DFT results

## gas-phase reaction GaCl2(NHtBu) → GaCl2 + NHtBu
ωB97M(2)//PBE0-D3(BJ) results
remark: not checked against measurements
bond dissociation enthalpy at 298 K: 347.2 kJ/mol

## Ag (Fm-3m), substitutional Ir (Ir_Ag)
r2SCAN results
relaxation volume (216-site supercell): -4.5 Å³
distance from the defect atom to the nearest Ag atom: 2.86 Å
Bader charge of the Ir defect atom: -0.46 e

## adlayer of dmbd on Ru(0001), 1.02 nm² cell, dmbd: 2,3-dimethylbutadiene
r²SCAN+rVV10//rev-vdW-DF2 results
remark: not checked against measurements; a forced packing, past saturation
mean adsorption energy per adsorbate (negative if bound) (3.9 per nm²): -1.11 eV

## Y_Zr–V_O pair at the 180° (010) DW in polar o-phase ZrO2 (Pca2_1), tetragonal distortion in antiphase across a Pbca-like boundary, polar layers not offset, net charge +1, pair at nonpolar parent coordinates (0, 0, 0) and (-0.25, -0.25, 0.25), O site of coordination number 3, 54 Å² of boundary per pair
r²SCAN+rVV10 results
remark: the defect changes its form as the wall passes
shortest bond of Y (in its preferred domain): 2.18 Å
Bader charge of Y (in its preferred domain): 2.22 e